First-principles data

formula & space group & case & experiment & theory & remark & result \\
\hline
CuO & C2/c, No. 15 & - & CuO (tenorite, C2/c): formation enthalpy -157.3 kJ/mol (298 K) & r2SCAN+U & - & E$_{form}$ -0.7 eV atom⁻¹ \\
Cr$_2$OsC & R$\bar{3}$m, No. 166 & - & - & r2SCAN meta-GGA & - & density 11.69 g/cm³; energy relative to the most stable decomposition products 75 meV per atom; atomization energy per atom 5.61 eV atom⁻¹; DOS at the Fermi level 0.70 per eV per atom \\
La$_2$SiOSe$_4$ & P2$_1$, No. 4 & ISPIN = 1 & - & r2SCAN+rVV10 & - & density 5.15 g/cm³; atomization energy per atom 5.39 eV atom⁻¹ \\
BaScF & I4/mmm, No. 139 & - & - & r2SCAN meta-GGA & - & density 3.63 g/cm³; energy relative to the most stable decomposition products 311 meV per atom; atomization energy per atom 4.10 eV atom⁻¹; DOS at the Fermi level 0.55 per eV per atom \\
CrAgAl2 & P4/nmm & - & - & r2SCAN meta-GGA & - & E$_{form}$ -0.1 eV atom⁻¹ \\
MgB$_4$O$_7$ & Ama2, No. 40 & - & - & r2SCAN+rVV10 & - & compression modulus 210 GPa \\
HfWO$_5$ & Cc, No. 9 & - & - & r2SCAN+rVV10 & - & magnetic moment 0.0 Bohr magnetons per atom \\
Fe$_8$Ge$_2$Si$_9$ & Cmmm, No. 65 & - & - & r2SCAN meta-GGA & - & density 6.22 g/cm³; energy relative to the most stable decomposition products 107 meV per atom; atomization energy per atom 4.73 eV atom⁻¹; DOS at the Fermi level 0.21 per eV per atom \\
triclinic Ag₂MnCO₂F₆ & P-1, no. 2 & - & - & HSE06 hybrid DFT & - & calculated smallest direct gap 3.58 eV \\
Ca4Zn2NiO2S5 & C2/m & - & - & r2SCAN meta-GGA & the magnetic order is undecided & largest local moment 1.36 μ_B; net magnetization 0.00 T; abs(P(E$_F$)) 0.00 %; energy gain of the FM state over the most stable alternative spin configuration -2 meV per magnetic atom \\
Mo$_3$TcC$_2$ & Pc, No. 7 & - & - & r2SCAN meta-GGA & - & V/N 12 Å³/atom \\
MgZn$_3$S$_4$ & C2, No. 5 & - & - & GGA-PBEsol & - & compression modulus 84 GPa \\